First-principles data

HfZrCuSi<sub>4</sub> (001) [Cmcm, No. 63], thickness t = 5.5 Å | HISS | work function Φ: 4.41 eV
Nb<sub>2</sub>Ru<sub>6</sub>B (111) [Fm-3m, No. 225], thickness t = 4.5 Å | HSE06 hybrid DFT | work function Φ: 4.89 eV
Ti<sub>3</sub>MoSi<sub>4</sub> (110) [Cmc2<sub>1</sub>, No. 36], thickness t = 11.7 Å | r2SCAN+SOC | work function Φ: 4.62 eV
ScNi<sub>2</sub>B<sub>2</sub>C, (100) slab, thickness t ≈ 8 Å (ordered-cell indices) | DFT (PBEsol) | work function Φ: 4.46 eV
Ag2In2Sn [P4/mbm], (101) surface, 6.1 Å film | r2SCAN meta-GGA | work function Φ: 4.08 eV
Pd<sub>2</sub>Ni (001) [I4/mmm, No. 139], thickness t = 10.9 Å | HSE06 hybrid DFT (remark: doubtful: the cells may be in different spin or electronic states, so their differences needn't come from the stated change) | work function Φ: 4.82 eV
3R-CaGe<sub>2</sub> (11-20) [R-3m, No. 166], thickness t = 7.9 Å | DFT (PBEsol) | work function Φ: 3.62 eV
Sn3Si6C [Imm2], (010) surface, 5.9 Å film | DFT (PBEsol) | work function Φ: 4.58 eV
Pt<sub>2</sub>NiZn (100) [I4/mmm, No. 139], thickness t = 5.8 Å | DFT (PBEsol) | work function Φ: 5.23 eV
TiV<sub>6</sub>Mo<sub>5</sub> (010) [Cmmm, No. 65], thickness t = 12.9 Å | HSEsol | work function Φ: 4.88 eV
Pd<sub>3</sub>Se (110) [Cmcm, No. 63], thickness t = 4.5 Å | BLYP | work function Φ: 4.20 eV
La<sub>3</sub>GeS<sub>2</sub> (11-20) [P-3m1, No. 164], thickness t = 10.6 Å | r2SCAN+SOC | work function Φ: 2.79 eV
Pd<sub>5</sub>Cu<sub>4</sub> (101) [I4/mmm, No. 139], thickness t = 10.1 Å | HSE06 hybrid DFT | work function Φ: 4.83 eV
Ta<sub>5</sub>Mo (010) [Cmmm, No. 65], thickness t = 20.8 Å | HSE06 hybrid DFT | work function Φ: 4.98 eV
MoRu<sub>2</sub> (0001) [P6<sub>3</sub>/mmc, No. 194], thickness t = 19.6 Å | r2SCAN meta-GGA | work function Φ: 4.56 eV
Y<sub>2</sub>SiSe (10-10) [R-3m, No. 166], thickness t = 7.0 Å | r2SCAN+D3(BJ) | work function Φ: 3.81 eV
Ti<sub>3</sub>MoIr<sub>2</sub> (100) [Cmmm, No. 65], thickness t = 4.4 Å | DFT (PBEsol) | work function Φ: 4.45 eV
SrCaRhGa, (11-20) slab, thickness ≈ 11 Å, indices referred to the ordered cell, Sn substituted for the outermost Ga | r2SCAN meta-GGA | work function Φ: 3.27 eV
RhInBi (110) [F-43m, No. 216], thickness t = 6.8 Å | r2SCAN+SOC | work function Φ: 4.34 eV
RhIn<sub>2</sub> (101) [I4/mcm, No. 140], thickness t = 8.6 Å | HSE06 hybrid DFT | work function Φ: 4.38 eV
Y<sub>3</sub>Cu<sub>2</sub>Zn<sub>4</sub>, (001) slab, thickness ≈ 8 Å, indices referred to the ordered cell, Lu substituted for the outermost Y | DFT-LDA | work function Φ: 3.95 eV
BaY<sub>4</sub>In<sub>5</sub> (110) [P4/mmm, No. 123], thickness t = 8.0 Å | WC | work function Φ: 3.05 eV
ZrNb<sub>2</sub>C<sub>2</sub> (100) [Immm, No. 71], thickness t = 9.7 Å | r2SCAN+SOC | work function Φ: 3.40 eV
TaRuRhGa (100) [I-4m2, No. 119], thickness t = 10.3 Å | HSE06 hybrid DFT | work function Φ: 4.64 eV
PdNi<sub>5</sub> (11-20) [P-6m2, No. 187], thickness t = 6.3 Å | vdW-DF-C09 | work function Φ: 4.56 eV
ZrPdSn [P63/mmc], (10-10) surface, 12.1 Å film | vdW-DF | work function Φ: 4.52 eV
Sc4ZrPd5 [P4/mmm], (110) surface, 9.1 Å film | HSE06 hybrid DFT | work function Φ: 3.56 eV
CoPtNiAl (11-20) [R3m, No. 160], thickness t = 6.7 Å | r2SCAN meta-GGA (remark: doubtful) | work function Φ: 4.68 eV
FeRh<sub>2</sub>Ge (100) [I4/mmm, No. 139], thickness t = 7.9 Å | r2SCAN meta-GGA | work function Φ: 4.56 eV
Ba<sub>4</sub>Au<sub>3</sub>, (10-11) slab, ≈9 Å thick, Ba → Sr substitution at the outermost Ba sites | BLYP | work function Φ: 1.06 eV
Ti<sub>2</sub>Nb<sub>2</sub>C<sub>3</sub>N (11-20) [R-3m, No. 166], thickness t = 7.7 Å | r2SCAN+SOC | work function Φ: 3.62 eV
CaIrB (110) [C2/m, No. 12], thickness t = 10.9 Å | DFT (PBEsol) | work function Φ: 3.77 eV